Calculated properties

Compound  Space group  Theory  Result  measured
Ba2TaO4  I4/mmm  r²SCAN  electron phonon coupling lambda 0.37; three lowest branches share of lambda 13 %; superconducting temperature 0.20 K; superconducting temperature anisotropic 0.26 K; superconducting temperature by McMillan's formula 0.25 K; superconducting temperature by Allen and Dynes formula 0.25 K  -
orthorhombic BaPtIn2  Cmcm, no. 63  PBEsol+SOC  electron phonon coupling lambda 0.33; three lowest branches share of lambda 26 %; superconducting temperature 0.00 K; superconducting temperature anisotropic 0.00 K; Sommerfeld coefficient with phonon enhancement 5.1 mJ/(K² mol of formula units); states of both spins at Fermi level 0.41 per eV per atom  -
SrAu2Si2  I4/mmm  r²SCAN  electron phonon coupling lambda 0.48; three lowest branches share of lambda 33 %; superconducting temperature 0.65 K; superconducting temperature anisotropic 0.80 K; superconducting temperature by McMillan's formula 0.84 K; superconducting temperature by Allen and Dynes formula 0.86 K  -
A15 Zr3Au  Pm-3n, no. 223  r²SCAN  electron phonon coupling lambda 0.65; three lowest branches share of lambda 13 %; superconducting temperature 3.3 K; superconducting temperature anisotropic 3.3 K; superconducting temperature by McMillan's formula 3.6 K; superconducting temperature by Allen and Dynes formula 3.7 K  superconducting temperature 0.92 K